Computed values

| Compound | Space group | Method | Remark | Result |
|---|---|---|---|---|
| B2 Ba3 O12 Ti3 | P31m | r2SCAN | - | density 4.95 g/cm³; cohesive energy 6.55 eV/atom |
| Ce3Sn | Pm-3m | r2SCAN | - | energy of formation -0.52 eV per atom |
| Ga2 O6 Sr3 | R-3c | HSE06 | - | volume 16.2 Å³ per atom |
| Be1 Mg1 Se2 | I-42d | HSE06 | - | lattice thermal conductivity in its best direction at 300 K by the Boltzmann equation in HSE06 20.04 W/(m K) |
| Ag1 Ca2 F8 La1 | P4/mmm | r2SCAN | - | bulk modulus 83 GPa |
| Ge5 Te6 | R-3m | Boltzmann equation in r2SCAN+D4 | without scattering by electrons; metallic, and in good metals electrons carry most of the heat; the lattice part leaves out scattering by electrons, so may be too high | electronic thermal conductivity by Wiedemann Franz at 300 K (r2SCAN) 6.90 W/(m K); mean lattice thermal conductivity at 300 K by the Boltzmann equation in r2SCAN 1.66 W/(m K) |
| Ba1 F1 S1 | C2/m | r2SCAN | - | bulk modulus 48 GPa |
| AgZn2BO4 | I-42m | HSE06, on the structure from r2SCANh, of the electrons alone, at long wavelengths | - | refractive index in HSE06 1.978; birefringence in HSE06 0.040 |